Calculated properties

| Crystal | Symmetry | System | Method | Remark | Result |
|---|---|---|---|---|---|
| CuAu-I ordered As2GaIn | P-4m2 | As_i defect, In and Ga in alternate (001) planes (the real alloy is mostly random), charge +1, atom: Ga with 3 As at 2.33 to 2.39 Å, part of the defect | DFT-r2SCAN | - | Ga Bader charge q (ground state) 0.58 e; Δq_Bader(Ga) relative to the pristine bulk -0.10 e |
| gallium nitride | - | Va_N-As_N associate, charge +3, atom: Ga with 2 N at 1.86 Å and 1 As at 2.24 Å, 2.2 Å from the defect | DFT-r2SCAN | - | Ga Bader charge q (ground state) 1.23 e; Δq_Bader(Ga) relative to the pristine bulk -0.38 e |
| beta-Ga2O3 | C2/m | interstitial Ga, charge +3, on the Ga site with 6 O at 1.94 to 2.08 Å | DFT-r2SCAN | - | ⟨q_Bader⟩ over 2 Ga atoms at 3.4 Å from the defect centre 1.91 e; net Bader charge of one gallium atom located 3.6 Å from the centre of the defect 1.92 e; net Bader charge of one gallium atom located 3.7 Å from the centre of the defect 1.89 e; ⟨q_Bader⟩ over 2 Ga atoms at 3.8 Å from the defect centre 1.90 e |
| amorphous InGaZnO4 surface at a coverage of 6.9 OH per nm² | - | surface Ga atom (bonded to 4 O; 1.6 Å below the adsorbate-free surface's top heavy atom) beside the adsorbed product of the step O-H* + O-GaMe2* → (O)2GaMe* + CH4 (earlier: GaMe3 binds at O-H and loses Me as CH4), coverage 0.86 per nm² | r2SCAN on r2SCAN+rVV10 geometries | one small patch, and a learned potential made the glass; the surface is metastable, as it has a lower form; the product may have lower forms | ground-state QTAIM charge of Ga 1.89 e; QTAIM charge of Ga in the presence of the core hole, including the hole's charge 2.28 e |
| NiAl | Pm-3m | Ga on Ni's site at the antiphase boundary on (112), with a shift of 1/2[11-1] | DFT-r2SCAN | - | QTAIM charge of Ga in the site adjacent to the fault plane -0.74 e; distance between gallium and its closest atom, for Ga on the site nearest the fault plane 2.402 angstrom; Bader charge of Ga far from the fault -1.27 e; dNN(Ga) far from the fault 2.567 angstrom; defect relaxation volume away from the fault, in the bulk-like region 6.3 Å3 |
| zinc oxide | P63mc | substitutional Ga on the Zn site at the (11-20) prismatic stacking fault, with a shift of 1/2[1-101], charge +1 | DFT-r2SCAN | - | QTAIM charge of Ga in the site adjacent to the fault plane 1.90 e; distance between gallium and its closest atom, for Ga on the site nearest the fault plane 1.847 angstrom; Bader charge of Ga far from the fault 1.91 e; dNN(Ga) far from the fault 1.866 angstrom |
| gallium arsenide | - | Zn_Ga defect, charge -1, atom: Ga with 4 As at 2.43 to 2.47 Å, 4.0 Å from the defect | DFT-r2SCAN | - | Ga Bader charge q (ground state) 0.66 e; Δq_Bader(Ga) relative to the pristine bulk -0.01 e |
| α-cristobalite SiO2(101) with 4.9 single silanols per nm² | - | Ga atom (in C6H19GaHfN3O2; bonded to 2 O, and to 2 O of the surface) of the adsorbed product of the step Ga-O-H* + Hf(NMe2)4 → Ga-O-Hf(NMe2)3* + HNMe2 (earlier: GaMe3 binds at O-H and loses Me as CH4, then H2O replaces the grafted group's Me with OH, releasing CH4 (twice)), coverage 0.61 per nm² | r2SCAN on r2SCAN+rVV10 geometries | the product may have lower forms | ground-state QTAIM charge of Ga 1.95 e; QTAIM charge of Ga in the presence of the core hole, including the hole's charge 2.37 e; screening electrons gained by the adsorbate with the core hole (Bader count, which overstates charge transfer) 0.26 |
| rutile tin dioxide | - | Va_O-Ga_Sn associate, charge +1, atom: Ga with 5 O at 1.84 to 1.98 Å, part of the defect | DFT-r2SCAN | - | Ga Bader charge q (ground state) 1.96 e |
| hydroxylated α-Al2O3(0001) surface with 15.3 bridging OH groups per nm² | - | Ga atom (in C4H10Ga; bonded to 2 C, and to 2 O of the surface) of the adsorbed product of the step O-H* + GaEt3 → O-GaEt2* + C2H6, coverage 0.73 per nm² | r2SCAN on r2SCAN+rVV10 geometries | the product may have lower forms | ground-state QTAIM charge of Ga 1.50 e; QTAIM charge of Ga in the presence of the core hole, including the hole's charge 1.80 e; screening electrons gained by the adsorbate with the core hole (Bader count, which overstates charge transfer) 0.24 |
| Ge | Fd-3m | Ga on Ge's site at the coherent twin boundary on (111), charge 0, with its carrier, as in a heavily doped crystal | r2SCAN (VASP) | - | QTAIM charge of Ga in the site adjacent to the fault plane 0.3 e; distance from Ga on the site closest to the fault plane to its nearest Ge neighbor 2.434 angstrom; Ga off-site displacement (site nearest the fault plane) 0.01 angstrom; Bader charge of Ga far from the fault 0.3 e; minimum Ga–Ge distance far from the fault plane 2.430 angstrom; off-center displacement of Ga far from the fault 0.00 angstrom |
| silicon | Fd-3m | Si-site Ga at the (111) ISF, charge -1 | r2SCAN (VASP) | - | QTAIM charge of Ga in the site adjacent to the fault plane 0.1 e; distance from Ga on the site closest to the fault plane to its nearest Si neighbor 2.383 angstrom; Ga off-site displacement (site nearest the fault plane) 0.01 angstrom; Bader charge of Ga far from the fault 0.1 e; minimum Ga–Si distance far from the fault plane 2.377 angstrom; off-center displacement of Ga far from the fault 0.00 angstrom |
| Mo | Im-3m | Ga on Mo's site at the top of the slip by 1/2[11-1] on (112) | DFT-r2SCAN | - | QTAIM charge of Ga in the site adjacent to the fault plane -0.30 e; distance between gallium and its closest atom, for Ga on the site nearest the fault plane 2.679 angstrom; Bader charge of Ga far from the fault -0.22 e; dNN(Ga) far from the fault 2.755 angstrom; defect relaxation volume away from the fault, in the bulk-like region -1.2 Å3 |
| an extra Ga atom in amorphous AlN | - | charge +3, mean over cells' lowest sites | DFT-r2SCAN | a learned potential made the glass | Bader effective charge of Ga, positive for electron loss 1.60 e; net magnetic moment (spin) 0 μB |
| gallium interstitial in hydrogenated silicon nitride glass (SiN:H), 20 at.% hydrogen | - | charge +3, mean over cells' lowest sites | DFT-r2SCAN | the glass is a bond-switching model; the guest binds to a flaw of the glass in some cells | Bader effective charge of Ga, positive for electron loss 1.67 e; net magnetic moment (spin) 0 μB |